BSe, sheet
functional: DFT (LDA)
formation energy: -0.12 eV/atom

FeCoPt2Ni2 in P-6m2, 1 + 1 superlattice
functional: PBEsol+SOC
calculated band gap: 0.00 eV

Cr$_{4}$VNb in Pmma, (2,2) superlattice
functional: DFT-PBEsol
reflectance at 589 nm: 67.19 %
refractive index at 589 nm: 4.743
extinction coefficient at 589 nm: 4.985
refractive index at 193 nm: 0.933
extinction coefficient at 193 nm: 2.714

PdCoSi$_{2}$ in P2$_{1}$
functional: PET-OMat-S (machine-learned potential)
elastic Debye temperature: 389.4 K